First-principles data

GaN(0001) with 0.75 ML OH and 0.25 ML H$_{2}$O on the uppermost Ga atoms (ML per top Ga), reaction O-H* + Ti(NMe2)4 → O-Ti(NMe2)3* + HNMe2 (first ligand exchange), 1.05 nm² cell by HSE06-D3(BJ)//r2SCAN+rVV10 (remark: r2SCAN+rVV10 missed its lab check on barriers; a higher saddle may lie on the way; other bonds change too; the polar slab has an unscreened field; the saddle covers only a later part of the step; the saddle may be that of another motion) -> E$_{act}$, measured from the start of the reaction coordinate 0.05 eV, ΔE$_{TS}$ with reactants at infinite separation as reference -0.97 eV
vanadium aluminium carbide [P6$_{3}$/mmc], vacancy-mediated migration of Ta, on Al's site, paired with a vacancy of Al by PBEsol on r2SCAN geometries (remark: not checked against measurements) -> vacancy–solute binding energy, positive for attraction 0.00 eV
tetragonal P42/nmc phase of ZrO$_{2}$ with sulfur on 1.56% of the anion sites, stress-free, Zr32O63S cell by HSE06 on r2SCAN+rVV10 geometries (remark: not checked against measurements) -> shift of the highest occupied level from its position in the polar Pca2_1 phase, using anion alignment -0.04 eV, conduction band minimum relative to that of the polar Pca21 phase (aligned at the anions) 0.18 eV
monoclinic zirconium(IV) oxide, Cl dopant on an O site neighboring a vacant O site, charge +2, spin 1/2, on the O site with 3 Zr at a mean 2.09 Å and the O site with 3 Zr at a mean 2.09 Å, about C1 symmetry, nucleus: Zr with 6 O at 2.03 to 2.28 Å, 3.48 Å from the atom with the most spin by r2SCAN on HSE06 geometries -> Voronoi atomic spin population ρ 0.227 electrons
beta-gallium sesquioxide [C2/m], Ca dopant on a Ga site neighboring a Hf dopant on a Ga site, charge +1, spin 1/2, on the Ga site with 6 O at a mean 2.00 Å and the Ga site with 6 O at a mean 2.00 Å, about C1 symmetry, nucleus: O with 3 Ga at 1.86 to 1.95 Å, 2.75 Å from the atom with the most spin by r2SCAN on HSE06 geometries -> e²qQ/h for ¹⁷O 6.21 MHz, Voronoi atomic spin population ρ 0.061 electrons
amorphous Ga-Zn-O with Ga:Zn = 5:1, O atom (bonded to 2 Ga and 1 Zn at 1.84 to 1.95 Å), defect-free, quenched sample 4 by HSE06 on r2SCAN geometries (remark: such values missed their lab check; a learned potential made the glass) -> electric quadrupole coupling constant C_Q of the O-17 nucleus 5.88 MHz
Nb_5/TiN(111)-Ti (clean surface, Ti-terminated), unreacted with the surface by RPBE (remark: the same calculation in r2SCAN+rVV10 missed its lab check; the slab's magnetism may be an artefact) -> heaped or upright form energy, taken relative to the flat-lying form 0.86 eV
4H-carborundum, Al dopant on a Si site neighboring an Al dopant on a Si site, on the hexagonal site of Si and the hexagonal site of Si, net spin 1 μB at charge -1 and 0 μB at charge -2 by DD-r2SCAN (remark: the pair isn't bound at some charges; such values missed their lab check) -> FWHM at 0 K of the luminescence from electron capture by a centre of charge -1 0.42 eV, FWHM at 0 K of the luminescence from hole capture by a centre of charge -2 0.32 eV
Si$_{0.5}$Ge$_{0.5}$(100) bearing OH at the Si end and H at the Ge end of each dimer, zigzagging along the dimer row, band of the antisymmetric Si-O stretch of O bonded to two Si (one mode per cell) at the reacting site after the step O-H* + SiMe3(NMe2) → O-SiMe3* + HNMe2, 1.2 nm² cell by r2SCAN+rVV10 (remark: one random arrangement of the alloy; the product may have lower forms) -> harmonic frequency ω 1050 1/cm, harmonic wavenumber after deuteration (H → D) 1054 1/cm
the reactant complex of the gas-phase protolysis Ta(CH3)3Cl2 + CH3SH → Ta(CH3S)(CH3)2Cl2 + CH4, singlet by ωB97M-V//ωB97X-D3(BJ) (remark: not checked against measurements) -> relative enthalpy ΔH at 298 K (isolated reactants taken as zero) -24.2 kJ/mol
zircon-type hafnium(IV) silicate, N dopant on an O site neighboring a Si-on-Hf antisite, in its lowest form at each charge by HSE06 (remark: not checked against measurements) -> lowest principal value of the defect elastic dipole, q = +1, Fermi energy at the valence-band maximum (expansion positive) -17.9 eV, intermediate principal double-force moment of the defect (elastic dipole, positive = expansive), charge +1, Fermi level at the top of the valence band -14.9 eV, largest elastic dipole eigenvalue at charge +1, Fermi energy at the valence-band maximum (positive if the lattice expands) 0.0 eV
C-doped BP (F-43m, 6.25% of B sites substituted, 2.7×10²¹ cm⁻³), periodic array of neutral dopants, at the undoped r2SCAN lattice, no spin-orbit coupling by HSE06 on r2SCAN geometries (remark: this method missed its lab check) -> calculated E$_{g}$(doped) − E$_{g}$(undoped), taken between host-like band edges -0.127 eV
amorphous In-Ga-Zn oxide (In:Ga:Zn = 1:4:1), 11 non-hydroxyl O atoms (those within 4 Å of the defect) at interstitial H (charge +1; as a hydroxyl; nearest metals Ga at 2.4 Å, Ga at 2.6 Å, In at 2.6 Å, Zn at 2.8 Å and In at 3.3 Å) by r2SCAN (remark: not checked against measurements; a learned potential made the glass; includes a lasting rearrangement of the glass; without the cell's charged background, about 0.2 eV higher per unit of positive charge) -> mean O 1s binding energy shift in the initial-state approximation, relative to the same atoms without the defect 0.09 eV
gaseous GaMe(NHtBu), name: (tert-butylamido)(methyl)gallium by binary-encounter-Bethe (BEB) theory on G0W0 levels//ωB97X-D3(BJ) (remark: not checked against measurements) -> electron kinetic energy at the ionisation cross-section peak (E$_{peak}$) 72 eV
NiSi2 [Fm-3m], (100) surface, fluorite-type structure, 16.2 Å slab, relaxed in the 1×1 cell, cut between atomic planes 1.35 Å apart, with Si outermost on one side and Ni on the other, on the side cut with Ni outermost, for the outermost Ni atom by r2SCAN -> outward displacement from the ideal bulk position -0.20 Å, in-plane displacement from the bulk position 0.00 Å, q$_{Bader}$ -0.77 e, shortest nickel-silicon distance 2.207 Å
Al(100) surface carrying 18.9 adsorbed nitrogen atoms per nm², with no termination before adsorption, 1.27 nm² cell by r2SCAN+rVV10 (remark: a rebuilt layer, which a real surface needn't reach; from a provisional projection) -> avg. N-Al ICOHP (added N bonded to 4 Al, ≥1 of them over 0.6 Å above it) -5.29 eV, avg. N-Al ICOBI bond order (added N bonded to 4 Al, ≥1 of them over 0.6 Å above it) 0.60